PBE gives Ca2PdSn (space group Fm-3m) a D_calc of 5.01 g cm⁻³, a cohesive energy per atom of 3.28 eV/atom and a density of states at the Fermi energy of 0.59 per eV per atom.
r2SCAN predicts that KScF4 (space group P4/mmm) has a D_calc of 2.49 g cm⁻³.
r2SCAN+rVV10 predicts that KAuO2 (space group Pmmm) has a D_calc of 7.23 g cm⁻³, an energy relative to competing phases of -124 meV/atom and a cohesive energy per atom of 3.55 eV/atom. Experiment gives it a density of 7.06 g/cm³ (X-ray powder diffraction).
r2SCAN+rVV10 gives Cs2AgCoCl6 (space group Fm-3m) a D_calc of 4.33 g cm⁻³, an energy relative to competing phases of 27 meV/atom and a cohesive energy per atom of 3.26 eV/atom.
r2SCAN predicts that Cs2Ag2F9 (space group I-42m) has a D_calc of 4.30 g cm⁻³ and a cohesive energy per atom of 2.89 eV/atom.
r2SCAN gives Ba2(BO3)(NO3) (space group Pmmn) a D_calc of 4.87 g cm⁻³ and a cohesive energy per atom of 5.36 eV/atom.
r2SCAN gives YMgFeCo (space group Pmma) a D_calc of 5.06 g cm⁻³, an energy relative to competing phases of 71 meV/atom, a cohesive energy per atom of 3.90 eV/atom and a density of states at the Fermi energy of 0.78 per eV per atom.
r2SCAN predicts that K3Na4Fe2S6 (space group C2/m) has a D_calc of 2.30 g cm⁻³, an energy relative to competing phases of 15 meV/atom and a cohesive energy per atom of 3.43 eV/atom.
r2SCAN predicts that CaO (space group I-43m) has a D_calc of 2.08 g cm⁻³ and an energy relative to competing phases of 338 meV/atom. As measured, CaO (Fm-3m) has a density of 3.25 g/cm³ (298 K).
r2SCAN+rVV10 predicts that CsSrBr2Cl (space group P4_2/mcm) has a D_calc of 3.64 g cm⁻³ and a cohesive energy per atom of 3.81 eV/atom.
r2SCAN+rVV10 gives P (space group I41/amd) a D_calc of 3.45 g cm⁻³, an energy relative to competing phases of 470 meV/atom, a cohesive energy per atom of 3.08 eV/atom and a density of states at the Fermi energy of 0.35 per eV per atom. Experimentally, P (red) has a cohesive energy of 332.2 kJ/mol (atomization enthalpy at 298 K). Experimentally, P (white, I-43m) has a density of 1.85 g/cm³.
r2SCAN gives Li2Rh3B2 (space group Pbam) a D_calc of 7.43 g cm⁻³, a cohesive energy per atom of 5.08 eV/atom and a density of states at the Fermi energy of 0.16 per eV per atom.
r2SCAN predicts that 2H-AuAlO2 (space group P63/mmc) has a D_calc of 9.56 g cm⁻³, an energy relative to competing phases of 12 meV/atom and a cohesive energy per atom of 5.24 eV/atom.
PBE gives Be2BC (space group R-3m) a D_calc of 2.53 g cm⁻³, an energy relative to competing phases of 179 meV/atom, a cohesive energy per atom of 5.39 eV/atom and a density of states at the Fermi energy of 0.03 per eV per atom.
r2SCAN+U gives RbK2Mn2F7 (space group I4/mmm) a D_calc of 3.52 g cm⁻³ and an energy relative to competing phases of 0 meV/atom.
PBE predicts that MnInAs (space group P4/nmm) has a D_calc of 5.97 g cm⁻³, an energy relative to competing phases of 124 meV/atom, a cohesive energy per atom of 3.11 eV/atom and a density of states at the Fermi energy of 0.36 per eV per atom.